DFT results

ZrRhIrIn [I-4m2] was studied in DFT-r2SCAN, where its average partial charge on zirconium by Bader partitioning equals 1.75 e, its average partial charge on rhodium by Bader partitioning equals -0.85 e, its average partial charge on iridium by Bader partitioning equals -1.42 e and its average partial charge on indium by Bader partitioning equals 0.53 e.
Within DFT-r2SCAN, Cs2S2O6 [P63mc, No. 186] is found to have an E(VB) − E(VB−1) of 0.14 eV.
CsK2TaPo4 [I-42m] was studied in r²SCAN+rVV10, where its per-atom electron population of the occupied Cs(5p) states equals 6.0, its band center ε_5p − E_VBM of occupied Cs states equals -8.70 eV, its per-atom electron population of the occupied K(3p) states equals 6.0, its band center ε_3p − E_VBM of occupied K states equals -14.27 eV, its per-atom electron population of the occupied Ta(5d) states equals 3.7 and its band center ε_5d − E_VBM of occupied Ta states equals -1.88 eV.
Ba2Zn3 [Immm] was studied in DFT-r2SCAN, where its reflectance at 450 nm equals 43 %, its reflectance at 550 nm equals 57 %, its reflectance at 633 nm equals 61 % and its reflectance at 650 nm equals 61 %.
Nb5As4 [I4/m, No. 87] was studied in DFT-r2SCAN, where its imaginary part of the interband dielectric function at 3 eV equals 15 and its imaginary part of the interband dielectric function at 5 eV equals 11.
CaYAsSe [R3m, No. 160] was studied in r²SCAN+rVV10, where its Pugh's ductility index (B/G) equals 1.42, its longitudinal sound velocity vL equals 5.18 km s⁻¹, its transverse speed of sound equals 3.12 km s⁻¹, its average elastic wave velocity vm equals 3.45 km s⁻¹, its Debye temperature TD equals 350 K and its minimum lattice thermal conductivity equals 0.74 W m-1 K-1.
Within DFT-r2SCAN, Na3Li2PuO6 [C2/m, No. 12] is found to have a magnitude of the spin contribution to the plutonium magnetic moment in the presence of SOC of 1.08 Bohr magnetons and a total ms (with SOC) of 0.97 μB per formula unit.
Within DFT-r2SCAN, CeGeOSe2 [P21/m, No. 11] is found to have a formation energy from the elements of -1.80 eV atom⁻¹.
Within r²SCAN+U, BaNi(SeO3)2 [C2/c, No. 15] is found to have a ∂Eg/∂p of 54.0 meV/GPa, a calculated band-gap deformation potential dE_g/d ln V of -2.18 eV, a calculated change in the smallest direct energy gap per unit volumetric strain of -2.72 eV, a volume dependence of the magnetic moment, ∂ln m/∂ln V of -0.09 and a modulus of hydrostatic compression of 40.4 GPa.
Within DFT-r2SCAN, the 99Ru Mössbauer spectrum of LaYRu2Si2 [P4mm, No. 99] is found to have a ruthenium isomer shift referenced to metallic ruthenium of -0.26 mm/s, an eQV_zz(Ru) of 0.40 mm/s, a Ru-site Vzz of 5.13 ×10²¹ V/m² and a quadrupole asymmetry parameter for ruthenium of 0.47.
FrPd2O3 [R-3m, No. 166] was studied in DFT-r2SCAN, where its in-plane (ab) electron effective mass equals 6.7 mₑ and its me* along c equals 9.6 mₑ.
Within DFT-r2SCAN, Fe4AlGe [C2/m] is found to have a C46 of -4.9 GPa.